Computed values

1. a free-standing (001) film of 6 cation layers cut from polar orthorhombic (Pca21) HfO2, polar axis c, 1×2 cell, with 3 × (F⁻ added on the positive face and O replaced by F on the negative face) per 52 Å² cell: PBEsol on r2SCAN+rVV10 geometries (remark: not checked against measurements; it may have no barrier to the lower form; only metastable) vacuum level offset ΔE_vac (positive polar face minus negative polar face) -0.59 eV
2. initially clean Ag(111) after adsorption of 10.4 Cl atoms per nm², 0.86 nm² cell: r2SCAN+rVV10 (remark: a rebuilt layer, which a real surface needn't reach) Bader charge averaged over added chlorine atoms that each bind 4 Ag and sit over 0.6 Å below one or more of those -0.56 e, average bond distance r(Cl–Ag) for added Cl located more than 0.6 Å below the topmost of its 4 bonded Ag 2.718 Å
3. amorphous SiO2 after drying, with 1.4 free OH/nm² and exposed, strained Si centers, W atom (in F5W; bonded to 5 F, and to O of the surface) of reacted WF6 (split into F5W (on O) and F (on Si)), coverage 0.69 per nm²: HSE06 ΔSCF on r2SCAN+rVV10 geometries (remark: its lab check passed, but had no case like this; one small patch, and a learned potential made the glass; the surface is metastable, as it has a lower form; its calibration, in a metal, may not carry over; other products may be lower; less sure, as electrons probably drifted into a level that the hole pulls down; functionals disagree widely; less sure for a transition metal in a compound) W 4f7/2 binding energy (referenced to the vacuum level of the adsorbate-free surface, calibrated to one measured line) 44.81 eV
4. free-standing (011) slab of polar orthorhombic (Pca21) Hf0.5Zr0.5O2 with 8 cation layers, polar axis c, Hf and Zr in alternate planes, with 1 × (F⁻ added on the positive face and H⁺ added on the negative face) per 37 Å² cell: LDA on r2SCAN+rVV10 geometries (remark: not checked against measurements; sensitive to the arrangement of H) vacuum level offset ΔE_vac (positive polar face minus negative polar face) 2.32 eV
5. wurtzite GaN containing 16.7 at.% boron relative to total cations, (0001) film at +3% biaxial strain, one quasi-random Ga40B8N48 cell, single domain: r2SCAN (remark: not checked against measurements) piezoelectric coefficient e33 1.03 C/m², piezoelectric coefficient e31 -0.01 C/m², piezoelectric coefficient e15 0.02 C/m², piezoelectric stress constant e31,f of a clamped thin film -0.25 C/m²
6. silicon in Fd-3m, ordered alloy with Ge substituting for 1 of 8 Si atoms, neutral Si7Ge cell of symmetry P-43m, in shear on (111) along [11-2], other stresses relaxed: r2SCAN shear-induced dilatation at 1.4% shear strain 0.0 %, shear-induced dilatation at 3.5% shear strain 0.0 %, shear-induced dilatation at 7% shear strain -0.1 %, shear-induced dilatation at 10.5% shear strain -0.2 %, shear-induced dilatation at 14% shear strain -0.5 %, shear-induced dilatation at 17.5% shear strain -0.9 %
7. cleavage of adsorbed SiHN(CH3)2 into adsorbed SiN(CH3)2 and one H adatom on the Si-terminated (021) face of TiSi2 in the C49 structure (lattice constants ordered a < c < b): harmonic transition-state theory on optB88-vdW//rev-vdW-DF2 (remark: the same calculation in rev-vdW-DF2 missed its lab check on barriers) log10 of the forward rate constant in s⁻¹ at 200 °C 10.5, log10 of the forward rate constant in s⁻¹ at 300 °C 11.3, log10 of the forward rate constant in s⁻¹ at 400 °C 11.8, common logarithm of the rate constant of the back reaction in s⁻¹ per site, at 300 °C and unit coverages 6.9
8. gas-phase dissociative ionization e⁻ + Al(EtCp)Me → AlMe⁺ + EtCp + 2 e⁻: r2SCAN-D4//ωB97X-D3(BJ) (remark: not checked against measurements) minimum energy thermochemically required for the reaction at 0 K 9.71 eV
9. SrTiO3 with the perovskite structure, (110) film at +0.5% biaxial strain, space group P1: HSE06 on r2SCAN+rVV10 geometries (remark: not checked against measurements; its symmetry isn't settled) computed energy band gap 3.49 eV
10. reaction Ru(CH2CHCH2)(cod)* → Ru(cod)* + CH2CHCH2* on Ru(0001), cod: 1,5-cyclooctadiene: optB88-vdW//rev-vdW-DF2 (remark: this method puts whole depositions too far uphill) ΔE of reaction with adsorbates at infinite separation -0.23 eV
11. β-phase Si3N4 (0001) surface with areal densities of 6.0 NH2/nm² and 6.0 NH/nm², band of the symmetric N-H stretch of weakly hydrogen-bonded NH2 bonded to Si (the lower in wavenumber of 2 such; 2 modes per cell) at the reacting site after the step N-H* + MoCl5 → N-MoCl4* + HCl, 1.5 nm² cell: r2SCAN+rVV10 (remark: such values missed their lab check in r2SCAN+rVV10; the product may have lower forms; rough for a hydrogen-bonded group) anharmonic wavenumber estimated from a Morse potential 3280 1/cm
12. clean W(110), tricarbonyl(trimethylenemethane)ruthenium adsorbed on a full inhibitor layer of acetylacetone (enol) (bound by Hacac → C5H7O2* + ½ H2; 2.7 per nm²), 1.48 nm² cell, gas at 10 Pa: transition-state theory on rev-vdW-DF2//r2SCAN+rVV10 (remark: not checked against measurements; with estimated vibrations) log10 of the fractional coverage of physisorbed or chemisorbed intact molecules in equilibrium with the gas at 250 °C, not counting reactions -10.7
13. gas-phase dissociation MoCpH⁻ → MoCp + H⁻: ωB97M-V//ωB97X-D3(BJ) (remark: not checked against measurements) dissociation energy (T = 0 K) 3.20 eV
14. monoclinic ZrO2 in P21/c, Ru on Zr's site: DD-RSH-CAM (remark: less sure for a partly filled d or f shell) E(+1/0) - E_VBM 2.43 eV, E_CBM - E(+1/0) 3.86 eV, E(0/-1) - E_VBM 3.25 eV, E_CBM - E(0/-1) 3.04 eV, E(-1/-2) - E_VBM 4.62 eV, E_CBM - E(-1/-2) 1.67 eV
15. amorphous Al2O3 with 7.2 OH per nm², reaction C3H7Cl2OSi* + H2 → C3H8Cl2OSi + H* at a full inhibitor layer of trichloro(propyl)silane (bound by Si(nPr)Cl3 + H* → SiC3H7Cl2* + HCl; 2.7 per nm²), 1.11 nm² cell, gas at 10 Pa: transition-state theory on rev-vdW-DF2//r2SCAN+rVV10 (remark: r2SCAN+rVV10 missed its lab check on layers' densities and losses; one patch of a glass that a learned potential made; the loss may only thin the layer; the slab has a lower form; with estimated vibrations) base-10 logarithm of the per-site net rate in s⁻¹ at 150 °C, assuming no competing reactions -23.6, base-10 logarithm of the per-site net rate in s⁻¹ at 250 °C, assuming no competing reactions -18.8, base-10 logarithm of the per-site net rate in s⁻¹ at 350 °C, assuming no competing reactions -15.5, base-10 logarithm of the per-site net rate in s⁻¹ at 450 °C, assuming no competing reactions -13.1
16. gaseous Ni(C2H4), name: (ethylene)nickel: binary-encounter-Bethe (BEB) theory on Hartree-Fock orbitals with an ωB97M-V threshold (remark: not checked against measurements; its ionization threshold is unsure; Hartree-Fock's electronic state may differ from DFT's) maximum total electron-impact ionization cross section 9.00 Å², electron ionization (EI) cross-section peak energy 94 eV
17. monoclinic IGZO in P2/m, (V_In–Al_Zn) defect complex, Ga and Zn ordered in rows, charge -1, spin 1/2, on the In site with 6 O at a mean 2.19 Å, about Cs symmetry, nucleus: In with 6 O at 2.15 to 2.22 Å, 3.83 Å from the atom with the most spin: PBEsol on HSE06 geometries indium-115 quadrupole coupling constant eQV_zz/h 143 MHz, local spin population from Voronoi analysis 0.000 electrons
18. zincblende GaN with 25% In cation substitution, stress-free, one quasi-random Ga36In12N48 cell: LDA (remark: not checked against measurements) ΔE vs. wurtzite (B4) 15.0 meV per formula unit
19. hexagonal tantalum diboride in P6/mmm, H_i center, most stable site, H next to 2 B and 3 Ta, H taken from H2 gas: RPBE on rescaled r2SCAN geometries (remark: not checked against measurements; the real crystal is probably full of vacancies, unlike this ideal one) energy of solution ΔE_sol (ZPE not included) 2.67 eV, solution energy with zero-point vibrational energy (ZPVE) evaluated at the r2SCAN level 2.76 eV
20. first transition state in the aqueous cleavage of the Si-H bond of Si(GeH3)2(OH)-H (a cluster model of SiGe) by water, 3 further explicit waters, in pure water, associative path; at this point: Si-O forms and 2 H transfers: ωB97M-V/SMD//B3LYP-D4 Si-H Wiberg bond order (bond to the leaving group) 0.85, IAO net charge q(Si) of the central atom 1.00 e, IAO charge on the leaving H -0.20 e, Wiberg index of the developing Si···O bond 0.49
21. one Sn atom on free-standing pristine monolayer 1H-MoTe2: RPBE on r2SCAN+rVV10 geometries (remark: not checked against measurements; the top is a crossing of two electronic states; a trap on the path costs more to leave; assumes that the spin changes freely) barrier to cross the sheet from its landing position 2.53 eV
22. formation of [Zn(C2H4NO2)2(H2O)2] and 2 H2O from [Zn(C2H4NO2)(H2O)4]⁺ and C2H4NO2⁻ in aqueous solution, ligand, in any protonation state: glycinate: ωB97M-V/SMD//B3LYP-D4 with 12 explicit outer waters plus a DLPNO-CCSD(T) correction found without them (remark: the same calculation in ωB97M-V/SMD missed its lab check; the method's mean absolute error on like measurements is 2.3 log units) log K for binding at 25 °C 4.9
23. transition state of the gas-phase oxidative addition WCp2 + SiH4 → WH(SiH3)Cp2, triplet path: ωB97X-D3(BJ) distance between the Si and H atoms of the bond being broken 1.54 Å, Si-H Mayer bond order (breaking bond) 0.76, r_W–Si (forming bond) 2.89 Å, Mayer's bond order for the nascent tungsten-silicon bond 0.33, r_W–H (forming bond) 2.21 Å, Mayer's bond order for the nascent tungsten-hydrogen bond 0.15
24. gas-phase ligand-exchange intermediate (reactants WCl6 + AlI3, products WCl5I + AlClI2), singlet, with both the old and the new bonds, off the path: r2SCAN-D4//ωB97X-D3(BJ) (remark: not checked against measurements) relative enthalpy ΔH at 298 K (isolated reactants taken as zero) 35.6 kJ/mol
25. GaF3 in the amorphous phase, reaction Ga* + F* + HCl(g) → GaCl* + HF(g) at a top Ga atom (originally bonded to 5 F), 1.39 nm² cell: RPBE//r2SCAN+rVV10 (remark: not checked against measurements; one site of one small amorphous model) ΔE of ligand uptake -0.33 eV
26. gas-phase reaction MgCpMe → MgCp + Me: PBE0-D3(BJ) (remark: not checked against measurements) bond dissociation enthalpy, ΔH_298 258.6 kJ/mol, entropy of reaction at 298 K and 1 bar 144 J/(mol K)
27. an isolated pair of neutral F and Sn atoms, lowest electronic state found, classical scattering by the repulsive part of the potential, Sn striking F at rest, by laboratory energy: scalar-relativistic r2SCAN (remark: not checked against measurements) nuclear stopping cross section at 725 eV 557 eV Å², nuclear stopping cross section at 2175 eV 992 eV Å², nuclear stopping cross section at 7248 eV 1630 eV Å², nuclear stopping cross section at 21745 eV 2270 eV Å²
28. a-InGaZnO (In:Ga:Zn = 4:1:1), In atom (bonded to 5 O; 3.24 Å from the defect) at an O vacancy holding two H (charge 0; as two H on metals; the missing O was bonded to 2 In, 1 Ga and 1 Zn; nearest metals Ga at 2.0 Å, In at 2.4 Å, Zn at 2.4 Å, In at 2.5 Å and In at 3.2 Å): HSE06 on r2SCAN geometries (remark: such values missed their lab check, which had only other elements; a learned potential made the glass) ¹¹⁵In quadrupolar coupling constant C_Q 319 MHz
29. amorphous In-Ga-Zn oxide (In:Ga:Zn = 3:1:2), O atom (bonded to 3 In and 1 Ga; 3.64 Å from the defect) at an O vacancy (charge 0; the missing O was bonded to 2 In and 1 Ga; nearest metals In at 1.5 Å, In at 1.6 Å, Ga at 2.9 Å, Ga at 3.1 Å and In at 3.4 Å): HSE06 on r2SCAN geometries (remark: such values missed their lab check; a learned potential made the glass; it may ionize in a larger cell; includes a lasting rearrangement of the glass) nuclear quadrupole coupling constant C_Q of ¹⁷O 2.58 MHz
30. third transition state in the aqueous cleavage of the Si-O bond of Si(OH)3-OAs(OH)2 (a cluster model of arsenic-doped oxide) by HF2⁻, 3 further explicit waters, etchant at 1 mol/L, associative path; at this point: Si-O breaks: B3LYP-D4/C-PCM silicon–oxygen separation along the bond to the leaving group 2.248 Å, modulus of the imaginary frequency ω_i 134 1/cm
31. bond-breaking step CH4* → CH3* + H* on carbon-precovered molybdenum (321), 5.4 C nm⁻², 1.11 nm² cell: optB88-vdW//rev-vdW-DF2 (remark: the same calculation in rev-vdW-DF2 missed its lab check on clean surfaces' barriers; the surface itself rearranges; the layer rearranges into a lower form than its reference; the layer has a lower arrangement that the search missed; counts from the reactant's rearranged layer) activation energy (E_a) relative to the adsorbed reactant state 0.45 eV, reverse activation barrier from the separately adsorbed products 1.58 eV
32. adlayer of NO on the Si termination of NiSi2(111), 1.15 nm² cell: rev-vdW-DF2 (remark: the surface itself rearranges; lies above a mixture of thinner and denser layers in rev-vdW-DF2) work function Φ at 3.5 nm⁻² 5.29 eV, adsorbate Bader charge, averaged over the adlayer, at 3.5 adsorbates/nm² -2.07 e, work function Φ at 5.2 nm⁻² 5.51 eV, adsorbate Bader charge, averaged over the adlayer, at 5.2 adsorbates/nm² -2.14 e